Computed values

Cd3S2Se (space group P3m1), point defect Cd_i^{×}, 24-atom host supercell by r2SCAN+rVV10 (remark: doubtful) → net spin magnetisation per cell 0.000 μB